First-principles data

1. CaPtAl (Pbcm), neutral Pt-on-Ca antisite, 24-atom cell: PBEsol DOS within ~0.4 eV of E_F 0.437 states/eV per atom
2. hexagonal WRh5 (#189), neutral Rh antisite on the W site (Rh_W), 36-atom cell: r2SCAN mean outward displacement of first-shell atoms from the defect site 0.018 Å, maximum change in position of a host atom 0.030 Å
3. tetragonal Ti8Ta (110) (#139), 12.2 Å film: MS-PBEl work function φ 3.92 eV
4. α-cristobalite germanium oxide, Br substitutional on O (Br_O), 1 in 16: r2SCAN total magnetic moment per cell 1 μB, largest atomic spin magnetic moment 0.155 μB
5. hexagonal PdCu2Sn2 (#187), Zn substitutional on Pd (Zn_Pd), 1 in 6: PBEsol DOS within ~0.4 eV of E_F 0.335 states/eV per atom
6. LaRhIn2 (Cmcm), (001) surface, 15.8 Å film: optB88-vdW DOS within ~0.2 eV of E_F 0.559 states/eV per atom
7. τ-MnAl (P4/mmm): r2SCAN (remark: doubtful: the k-mesh, or the interpolation on it, may be too coarse) length of lattice vector a 2.729 Å, c lattice constant 3.578 Å [experiment: a = 2.77, c = 3.54 Å (τ, tetragonally distorted CsCl type)]
8. triclinic Sc4Mo4B3C3 (#2): optB86b-vdW DOS within ~0.4 eV of E_F 0.498 states/eV per atom
9. monoclinic TiVCl6 (#12), Cd substitutional on vanadium (Cd_V), 1 in 4: r2SCAN+D3(BJ) total magnetic moment per cell 3 μB, largest atomic spin magnetic moment 2.228 μB
10. MgSn3O4, neutral Sn vacancy defect (Vac_Sn) (site 1 of 2) in a sheet, 32-atom cell: SCAN+rVV10 (remark: doubtful) valence band maximum below the vacuum level 5.02 eV
11. La6Sc3PdIr11Sb9 (C222): r2SCAN DOS within ~0.4 eV of E_F 0.598 states/eV per atom
12. tetragonal Ba2CuGe2O7 (100) (#113), 12.7 Å film: PBEsol+U valence band maximum below the vacuum level 3.97 eV